Calculated properties

Cmcm CaPtO3(110) on Immm CsS(101); r²SCAN+rVV10 with HSE06 band edges; valence-band edge of CaPtO3 above that of CsS: 0.41 eV; conduction-band edge of CaPtO3 above that of CsS: 0.82 eV
Y5Sn3 on GaSb(001); DFT-r2SCAN; interfacial energy γ: -0.56 J/m²
B32 LiGa(100) on cubic indium antimonide (100); r²SCAN+rVV10 (remark: this method failed a lab check: work of separation); interfacial work of separation: 1.44 J/m²
CaAl2/silicon(111) interface; DFT-r2SCAN; interfacial energy γ: 0.48 J/m²